Simulation summary

## Si vacancy with added 3 H near the interface of Si3N4 on Si(001), 1.2 Å into the Si from interface 1
DFT-HSE06 results
remark: one site in one model; includes a wider rearrangement of the stack; the carrier is trapped on other atoms nearby; not checked against measurements
binding energy of 3 H relative to free atoms (positive = bound), in charge state -1 before and after: 8.00 eV
E_b relative to 3 isolated H atoms (E_b > 0 if bound), E_F at midgap of Si: 8.24 eV
energy released on binding 3 free H atoms, E_F = E_CBM of Si: 7.89 eV